Calculated properties

- Al2As7GaIn4 (R3m, no. 160): HSEsol calculated widest band gap in the vicinity of the Fermi level 0.616 eV, calculated ε(lowest unoccupied) − ε(highest occupied) 0.616 eV
- ordered Ga0.25Al0.75P0.75As0.25 (Amm2, no. 38), neutral Ga_As center, 32 atoms per supercell: r²SCAN (remark: doubtful: the moment doesn't fit the electron count, so bands are partly filled on this k-mesh) calculated widest band gap in the vicinity of the Fermi level 0.419 eV, calculated ε(lowest unoccupied) − ε(highest occupied) 0.000 eV
- Ge7SSbSe6Te (P1, no. 1), short dopant–dopant distance: HSE calculated widest band gap in the vicinity of the Fermi level 0.423 eV, calculated ε(lowest unoccupied) − ε(highest occupied) 0.423 eV
- Ba2CN2BrI (Cm), neutral C-on-Br antisite, 28-atom cell: HSE calculated widest band gap in the vicinity of the Fermi level 3.582 eV, calculated ε(lowest unoccupied) − ε(highest occupied) 3.582 eV, net spin magnetisation per cell 3 μ_B, maximum local spin moment 2.397 μ_B